DFT results

When Sc3SbO6 (P-3) is calculated with r2SCAN+D4, the static dielectric constant κ is 13.2.
When GaAsCl8 (F-43m) is calculated with r2SCAN+D4, the calculated density is 2.44 g/cm3 and the energy relative to competing phases is 27 meV atom⁻¹.
When anti-La2O3-type Mg3Sb2 is calculated with r2SCAN, of the electrons alone, at long wavelengths, the optical anisotropy Δn is 0.216 and the refractive index (RI) is 3.355.
We ran r2SCAN meta-GGA on Sr2P2Se6 (P2_1/c) and found that its calculated EP at the smallest direct gap is 0.20 eV.
When AuCsF3 (I4/mmm) is calculated with DD-r2SCANH with spin-orbit coupling, the calculated electronic band gap is 1.67 eV.
When Hf3AsSe3 (P6_3/m) is calculated with PBEsol, from the Fermi surface, the average Drude plasma frequency is 2.08 eV.
When Pd3Ca4H9 (Immm) is calculated with r2SCAN+rVV10, the maximum directional plasma frequency ωp,max is 4.80 eV and the range of the plasma energy ħω_p over all directions (highest minus lowest) is 2.02 eV.
When NaCs2SbF6 (Fm-3m) is calculated with DD-r2SCANH with spin-orbit coupling, the bandgap difference (lowest direct − fundamental, DD-r2SCANH) is 0.42 eV.
We ran HSE06 with spin-orbit coupling on MgSb2Po2I4 (P3m1) and found that its single-axis share of the spin texture at the conduction band minimum in HSE06 is 50 %, its CB-edge spin splitting Δc from HSE06 is 248 meV, its HSE06+SOC band gap is 0.16 eV, its fraction of the valence-band-edge spin texture along a single axis (HSE06) is 50 %, its spin splitting at the top of the valence band with the HSE06 hybrid functional is 402 meV and its αR (CBM, HSE06) is 2.33 eV Å.
When Ag3TaHf2Lu2 (P4/nmm) is calculated with r2SCAN meta-GGA, the energy relative to competing phases is 70 meV atom⁻¹, the cohesive energy (E_coh) is 4.87 eV atom⁻¹ and the Fermi-level density of states is 0.83 per eV per atom.
When AgScSe2 (R3m) is calculated with r2SCAN+rVV10, the volume per atom is 23.4 Å^3/atom.
We ran r2SCAN meta-GGA on CeSiO4 (I4_1/amd) and found that its magnetic moment is 0.00 μB/atom.